Calculated properties

With PBEsol, we obtain for the (101) surface of Ca3La4 (I4/mmm) (3.7 Å film) (remark: doubtful: the cells may differ in a second way, such as a distortion that only some of them made, so their differences needn't come from the stated change) a DOS within ~0.2 eV of E_F of 1.766 states/eV per atom. With HSEsol, we obtain for a sheet of TiMoReS6 (Cm) (2 layers) a DOS within ~0.2 eV of E_F of 0.110 states/eV per atom. Calculations on the (101) surface of Zr4IrPt (P4/mcc) (8.4 Å film) with SG4 yield a DOS within ~0.2 eV of E_F of 1.138 states/eV per atom. With HSE06, we obtain for the (010) facet of Sc2CoAs (Amm2) (slab thickness = 10.7 Å) a DOS within ~0.2 eV of E_F of 0.244 states/eV per atom, a spin polarisation in the vicinity of the Fermi level of -63.91 % and a largest local spin magnetic moment μ_spin of 2.015 Bohr magnetons. With LDA, we obtain for β-Cr2N (P-31m) a DOS within ~0.2 eV of E_F of 1.033 states/eV per atom. Calculations on the (110) facet of Si2C (I4_1/amd) (slab thickness = 8.0 Å) with HSE03 yield a DOS within ~0.2 eV of E_F of 0.121 states/eV per atom. Calculations on a (111) thin film of V (approximately 8 Å thick) with LDA yield a DOS within ~0.2 eV of E_F of 1.486 states/eV per atom. With LDA, we obtain for the (010) facet of WAlO4 (P2_1/c) (slab thickness = 9.0 Å) a DOS within ~0.2 eV of E_F of 0.423 states/eV per atom. With r2SCAN+rVV10, we obtain for the (11-20) facet of TiNb3C2As2 (P3m1) (slab thickness = 8.2 Å) a DOS within ~0.2 eV of E_F of 0.518 states/eV per atom. With HSE06, we obtain for the (11-20) surface of Sc4RhAu2Ag (R-3m) (9.4 Å film) a DOS within ~0.2 eV of E_F of 0.635 states/eV per atom. Calculations on the (110) facet of Mo4Cr (I4/m) (slab thickness = 4.9 Å) with r2SCAN+rVV10 yield a DOS within ~0.2 eV of E_F of 0.931 states/eV per atom. With BLYP, we obtain for the (001) facet of YPt2Ge (Pnma) (slab thickness = 8.3 Å) (remark: doubtful) a DOS within ~0.2 eV of E_F of 0.411 states/eV per atom.